First-principles data

Formula & Symmetry & System & Theory & Result \\
\hline
Bi2Sb2SeTe5 & - & neutral Te vacancy (site 3 of 5) in a sheet, simulation box of 20 atoms & GGA-PBEsol & separation of the outermost nuclei along the surface normal 7.440 Å; mean radial displacement of the defect's first coordination shell (positive outward) -0.144 Å; maximum displacement of a host atom from its unrelaxed position 0.308 Å \\
AuHO2 & Pmn21 & 2D slab, thickness of 3 layers & rVV10 & separation of the outermost nuclei along the surface normal 7.947 Å; mean spacing of neighbouring layers 3.369 Å \\
germanium(IV) selenide & - & neutral Ge vacancy in a sheet, simulation box of 36 atoms & GGA-PBE & separation of the outermost nuclei along the surface normal 3.157 Å; mean radial displacement of the defect's first coordination shell (positive outward) 0.188 Å; maximum displacement of a host atom from its unrelaxed position 0.195 Å \\
SnSSe & - & neutral Se on the Sn site in a sheet, +2.4% in-plane biaxial strain, 36-atom supercell & GGA-PBEsol & separation of the outermost nuclei along the surface normal 3.025 Å; mean radial displacement of the defect's first coordination shell (positive outward) -0.011 Å; maximum displacement of a host atom from its unrelaxed position 0.122 Å \\
ZrS2 & - & neutral S vacancy in a sheet, 36-atom cell & GGA-PBEsol & separation of the outermost nuclei along the surface normal 3.132 Å; mean radial displacement of the defect's first coordination shell (positive outward) 0.392 Å; maximum displacement of a host atom from its unrelaxed position 0.392 Å \\
indium(II) sulfide & - & neutral In vacancy in a sheet, simulation box of 36 atoms & GGA-PBEsol & separation of the outermost nuclei along the surface normal 5.258 Å; mean radial displacement of the defect's first coordination shell (positive outward) -0.775 Å; maximum displacement of a host atom from its unrelaxed position 1.349 Å \\
Sn2PtSSe5 & - & In at the Sn position (next to 1 S and 5 Se) in a sheet, x_In = 25% & GGA-PBEsol & separation of the outermost nuclei along the surface normal 3.296 Å; average bond length at the dopant site (6 nearest neighbors) 2.710 Å; change in the in-plane area per atom -0.896 % \\
hafnium nitride bromide & - & neutral Hf vacancy in a sheet, simulation box of 24 atoms & GGA-PBEsol & separation of the outermost nuclei along the surface normal 6.104 Å; mean radial displacement of the defect's first coordination shell (positive outward) 0.111 Å; maximum displacement of a host atom from its unrelaxed position 0.585 Å \\
GeCrTe3 & - & neutral Cr vacancy in a sheet, 30-atom cell & GGA-PBEsol & separation of the outermost nuclei along the surface normal 3.630 Å; mean radial displacement of the defect's first coordination shell (positive outward) 0.145 Å; maximum displacement of a host atom from its unrelaxed position 0.154 Å \\
GaSBr & - & As at the S position in a sheet, x_As = 25% & GGA-PBEsol & separation of the outermost nuclei along the surface normal 5.951 Å; average bond length at the dopant site (4 nearest neighbors) 2.530 Å; change in the in-plane area per atom -1.554 % \\
CaH2O2 & P-3m1 & sheet, 3 layers & r2SCAN+D3(BJ) & separation of the outermost nuclei along the surface normal 13.79 Å; mean spacing of neighbouring layers 4.784 Å \\
CuHFCl & R3m & 2D slab, thickness of 2 layers & PBE+D3(BJ) & separation of the outermost nuclei along the surface normal 9.102 Å; mean spacing of neighbouring layers 5.866 Å \\